Simulation summary

PBEsol ΔSCF on r²SCAN+rVV10 geometries gives a surface Al atom (bonded to 3 O, and to F of the adsorbate; 0.3 Å above the adsorbate-free surface's top heavy atom) beside intact adsorbed MoF6 on bare α-Al2O3(0001) (coverage 0.73 per nm²) (remark: its lab check passed, but had no case like this; partly dissociated, with a bond stretched by over 18%; its calibration, in a metal, may not carry over; at best metastable, as a reacted form is lower; a bond of the surface opens) an Al 2p3/2 core ionization energy (relative to the vacuum level of the surface with no adsorbate, calibrated using one experimental peak) of 78.53 eV.